Computed values

1. trigonal Mo2S2SeTe in P3m1, +1% uniaxial strain along [0001]: PBE+D3(BJ) lattice constant a 3.260 Å, lattice constant c 12.76 Å, density 6.543 g/cm³, mean distance to the nearest neighbour 2.501 Å, shortest distance from Mo to its first shell of neighbours 2.426 Å, longest distance from Mo to its first shell of neighbours 2.698 Å
2. TiO2 in P3121: rigid-ion Morse (force field) shear modulus (Hill average) 17.83 GPa, Young's modulus (Hill average) 49.85 GPa, elastic constant C11 111.8 GPa, elastic constant C12 56.80 GPa, elastic constant C13 72.13 GPa, elastic constant C33 111.2 GPa; vs measured: TiO2 (phase not stated): shear modulus 110 GPa (typical, dense ceramic), Young's modulus 290 GPa (ceramic)
3. trigonal B6NP3Sb2 in P3m1: MACE-MPA-0 (machine-learned potential) formation energy 0.16 eV per atom
4. monoclinic BaCr2Ga2O7 in C2/c: DFT-r2SCAN calculated gap between filled and empty bands at the mesh's k-points, which can be wider than the band gap (0 if under 0.1 eV) 0.96 eV
5. Ag2CoGaF7 in Imma: PBE+U formation energy -2.17 eV per atom
6. Sr2PbSnO6 in C2/m: MACE-MPA-0 (machine-learned potential) (remark: without LO-TO splitting) highest zone-center phonon 650 cm⁻¹
7. tetragonal MnCo6Pt in P4/mmm, +1.5% biaxial strain in the (100) plane, other dimensions held: DFT-r2SCAN largest spin moment on one atom 3.366 μB
8. orthorhombic CdHgZnSe3 in Imm2, -1.5% uniaxial strain along [100]: DFT-PBEsol energy relative to the unstrained cell 1.012 meV/atom, uniaxial stress, positive in tension -0.783 GPa
9. HfSi2N4 in Imma: r2SCAN+rVV10 calculated smallest direct gap 1.132 eV
10. orthorhombic HfZr2Ni3 in Amm2, +3.6% uniaxial strain along [100]: DFT-PBE density of states within about 0.4 eV of the Fermi level 0.804 states/eV per atom, energy relative to the unstrained cell 6.811 meV/atom, uniaxial stress, positive in tension 3.487 GPa
11. orthorhombic EuCd2Ag3 in Cmmm: DFT-PBEsol magnetic moment 1.18 μB per atom
12. purple plague (gold dialuminide) in Fm-3m, at 6 GPa: DFT-PBEsol calculated band gap 0.00 eV; vs measured: AuAl2 (Fm-3m) at ambient pressure: band gap 0 eV (a metal, no gap)
13. rhombohedral ScIn2AlO6 in R3: DFT-PBEsol volume 11.3 Å³ per atom
14. rhombohedral Sc5In2N7 in R-3m: PET-OMat-S (machine-learned potential) bulk modulus 186 GPa
15. KLiWCl6 in F-43m: DFT-PBEsol formation energy -1.21 eV per atom
16. orthorhombic Pb2Si2Ge3C in Fmm2: WC (remark: doubtful: it includes the strain energy of another functional's geometry) formation energy 0.43 eV per atom